{"formula": "S vacancy near the interface of amorphous HfO2 on monolayer WS2", "case": "1.5 Å into the monolayer WS2 from interface 2, at a site bonded to 3 W", "xc": "HSE06+D3(BJ)", "remark": "one site in one model; this method missed its lab check", "configuration-coordinate difference ΔQ between the 0 and -1 charge states [amu^½ Å]": 2.1}
{"formula": "sapphire (Al2O3)", "case": "platinum in an interstitial position (Pt_i), net spin 1 μB at charge -1 and 0 μB at charge -2, in a metastable form at charge -2", "xc": "DD-r²SCAN", "remark": "one charge is never the lowest (negative U)", "configuration-coordinate difference ΔQ between the q = -1 and q = -2 equilibrium geometries [amu^½ Å]": 4.50, "max. atomic displacement, -1/-2 [angstrom]": 0.57}
{"formula": "H interstitial near the Si(001) interface with HfO2", "case": "0.1 Å into the amorphous HfO2 from interface 2, the lower (001) face of Si against HfO2, bonded to 2 Si at charge +1, bonded to 1 Si at charge -1", "xc": "DFT-HSE06", "remark": "one site in one model; this method missed its lab check; includes rebonding", "configuration-coordinate difference ΔQ between the +1 and -1 charge states [amu^½ Å]": 12.7}
{"formula": "A-La2O3", "case": "substitutional carbon on the oxygen site (CO), net spin 2 μB at charge 0 and 1 μB at charge -1", "xc": "DFT-r2SCAN", "configuration-coordinate difference ΔQ between the q = 0 and q = -1 equilibrium geometries [amu^½ Å]": 2.35, "max. atomic displacement, 0/-1 [angstrom]": 0.07}
{"formula": "cubic Sc2O3", "sg": "Ia-3", "case": "Mg on Sc's site, on the Sc site with 6 O neighbours at a mean 2.12 Å, net spin 1 μB at charge 0 and 0 μB at charge -1, in a metastable form at charge -1", "xc": "DFT-HSE06", "remark": "the same atoms are lower as another defect", "configuration-coordinate difference ΔQ between the q = 0 and q = -1 equilibrium geometries [amu^½ Å]": 2.15, "max. atomic displacement, 0/-1 [angstrom]": 0.22}
{"formula": "cubic diamond (C)", "case": "tin–hydrogen defect pair (Sn_C–H_i), net spin 1 μB at charge 0 and 0 μB at charge -1", "xc": "DFT-HSE06", "remark": "the pair isn't bound at some charges", "configuration-coordinate difference ΔQ between the q = 0 and q = -1 equilibrium geometries [amu^½ Å]": 0.90, "max. atomic displacement, 0/-1 [angstrom]": 0.20}
{"formula": "O interstitial near the amorphous HfO2/amorphous InGaZn4O7 interface", "case": "0.1 Å into the amorphous HfO2 from interface 2, bonded to 1 O at charge +2, bonded to 2 Hf + 1 In at charge -2", "xc": "DFT-HSE06", "remark": "one site in one model; one charge is only metastable; the defect moves or rebonds away from this site; its depth differs with its charge; this method missed its lab check; includes rebonding", "configuration-coordinate difference ΔQ between the 0 and -1 charge states [amu^½ Å]": 21.7}
{"formula": "GaN", "case": "phosphorus–vacancy defect pair (PN–VGa), net spin 1 μB at charge -2 and 0 μB at charge -3", "xc": "DFT-HSE06", "remark": "the same atoms are lower as another defect", "configuration-coordinate difference ΔQ between the q = -2 and q = -3 equilibrium geometries [amu^½ Å]": 1.73, "max. atomic displacement, -2/-3 [angstrom]": 0.17}
{"formula": "Si", "case": "bismuth–bismuth defect pair (BiSi–BiSi), net spin 0 μB at charge +2 and 1 μB at charge +1", "xc": "HISS", "remark": "one charge is never the lowest (negative U); the pair isn't bound at some charges", "configuration-coordinate difference ΔQ between the q = +2 and q = +1 equilibrium geometries [amu^½ Å]": 0.45, "max. atomic displacement, +2/+1 [angstrom]": 0.02}
{"formula": "AlN", "case": "substitutional titanium on the aluminum site (TiAl), net spin 0 μB at charge +1 and 1 μB at charge 0", "xc": "DFT-HSE06", "configuration-coordinate difference ΔQ between the q = +1 and q = 0 equilibrium geometries [amu^½ Å]": 1.02, "max. atomic displacement, +1/0 [angstrom]": 0.10}
{"formula": "4H-SiC", "case": "silicon–hydrogen defect pair (Si_C–H_i), on the hexagonal site of C, net spin 1 μB at charge 0 and 0 μB at charge -1, in a metastable form at charge -1", "xc": "DFT-r2SCAN", "remark": "one charge is never the lowest (negative U)", "configuration-coordinate difference ΔQ between the q = 0 and q = -1 equilibrium geometries [amu^½ Å]": 1.19, "max. atomic displacement, 0/-1 [angstrom]": 0.48}
{"formula": "InGaZnO4", "sg": "P2/m", "case": "N on O's site next to Si on Ga's site, with its cations ordered, on the O site with 2 Ga + 2 Zn neighbours at a mean 2.03 Å, net spin 0 μB at charge +2 and 1 μB at charge +1, in a metastable form at charge +2", "xc": "DFT-HSE06", "configuration-coordinate difference ΔQ between the q = +2 and q = +1 equilibrium geometries [amu^½ Å]": 6.04, "max. atomic displacement, +2/+1 [angstrom]": 0.65}